First-principles data

Q: What does GGA-PBEsol give for CGeSi4 (Imm2, no. 44) (+1.5% uniaxial strain parallel to [100])?
A: The near-Fermi-level density of states (DOS, window half-width ≈ 0.2 eV) is 0.085 states/eV per atom, the strain-induced change in total energy is 1.718 meV per atom and the uniaxial stress (tension positive) is 2.241 GPa.

Task: estimate the GGA-PBE result for Ru2PtAgAl (I4mm, no. 107).
Answer: near-Fermi-level density of states (DOS, window half-width ≈ 0.2 eV) 1.182 states/eV per atom

Q: What does GGA-PBEsol give for an isolated sheet of LuLaTe6 (both in-plane lattice constants changed by +1.2%) (remark: doubtful)?
A: The near-Fermi-level density of states (DOS, window half-width ≈ 0.2 eV) is 0.279 states/eV per atom.

Task: estimate the LDA result for YBi (Fm-3m, no. 225) (with the lattice vectors of YSb).
Answer: near-Fermi-level density of states (DOS, window half-width ≈ 0.2 eV) 0.151 states/eV per atom and mean magnitude of the group velocity on the Fermi surface 7.940 10⁵ m/s

Q: What does GGA-PBEsol give for La2Ni2GaAs (Imm2, no. 44) (+0.5% isotropic strain within the (001) plane)?
A: The near-Fermi-level density of states (DOS, window half-width ≈ 0.2 eV) is 0.636 states/eV per atom, the strain-induced change in total energy is 0.238 meV per atom and the mean biaxial stress (tension positive) is 0.493 GPa.

Q: What does GGA-PBEsol give for PdCoNi6 (R-3m, no. 166) (pressurized to 5 GPa)?
A: The near-Fermi-level density of states (DOS, window half-width ≈ 0.2 eV) is 1.532 states/eV per atom, the spin polarization near the Fermi level is -65.06 % and the largest on-site spin moment is 1.862 Bohr magnetons.

Task: estimate the r²SCAN result for delta-TiCu (P4/mmm) (+1.2% uniaxial strain along [100]).
Answer: near-Fermi-level density of states (DOS, window half-width ≈ 0.2 eV) 1.146 states/eV per atom, mean magnitude of the group velocity on the Fermi surface 3.988 10⁵ m/s, strain-induced change in total energy -1.277 meV per atom and uniaxial stress (tension positive) -1.377 GPa

Q: What does LDA give for AgCu2Sn (Amm2) (+2% biaxial strain in the (100) plane)?
A: The near-Fermi-level density of states (DOS, window half-width ≈ 0.2 eV) is 0.257 states/eV per atom.